* LiAuCm₄O₈ (#65): r²SCAN shifted to the HSE06 gap refractive index at 589 nm (along a) 2.29, refractive index at 589 nm (along b) 2.12, refractive index at 589 nm (along c) 2.29
* CuNiP2O7 (C2): r²SCAN+U shifted to the HSE06 gap refractive index at 589 nm (at 32° from a) 1.71, refractive index at 589 nm (at 48° from c) 1.83, refractive index at 589 nm (along b) 1.85